Simulation summary

The (100) surface of SrBe2P2 (I4/mmm) (9.1 Å film) was studied in LAK, where its computed band-gap energy equals 0.39 eV. Within HSE06 hybrid DFT, TiAlV2C4 (C2/m) is found to have a computed band-gap energy of 0.00 eV. an Ag3Te2(001) slab (P-421m) (20.5 Å film) was studied in r²SCAN+SOC, where its computed band-gap energy equals 0.00 eV. a SnGe2(100) slab (Imma) (8.4 Å film, hydrogen-capped) was studied in HSE06 hybrid DFT, where its computed band-gap energy equals 1.29 eV. Ta2WO6 (C2/m) was studied in HSEsol, where its computed band-gap energy equals 0.00 eV. U2N2Te (I4/mmm) was studied in SCAN+rVV10, where its computed band-gap energy equals 0.00 eV. Within HISS, a CrRu3(100) slab (Imm2) (5.3 Å film) is found to have a computed band-gap energy of 0.00 eV. The (11-20) surface of Mg2CdHgTe4 (P3m1) (9.2 Å film) was studied in HSE06 hybrid DFT, where its computed band-gap energy equals 2.36 eV. A two-dimensional (2D) nanosheet of Mg2MnCl6 (C2/m) (2 layers) was studied in HSE06 hybrid DFT, where its computed band-gap energy equals 4.93 eV. Mn2Al2SiGe (Imma) was studied in PBEsol+DMFT, where its computed band-gap energy equals 0.00 eV. Within HSE06 hybrid DFT, Hg4Si3GeS4 (Cm) is found to have a computed band-gap energy of 0.00 eV. Within HSE03, SrPd2Al (Pmmn) is found to have a computed band-gap energy of 0.00 eV. a Ti2TaMo2(0001) slab (R-3m) (13.9 Å film) was studied in GGA-PBEsol, where its computed band-gap energy equals 0.00 eV. The (010) surface of AuSnSbTe3 (P21/m) (8.6 Å film) was studied in HSE06 hybrid DFT, where its computed band-gap energy equals 0.97 eV. A two-dimensional (2D) nanosheet of ScAgP2Se6 (P-31c) (4 layers) was studied in HISS (remark: doubtful: the cell may not be fully relaxed), where its computed band-gap energy equals 2.98 eV. ZrSe5 (Cmcm) was studied in r²SCAN+D3(BJ)-ATM+SOC, where its computed band-gap energy equals 0.15 eV.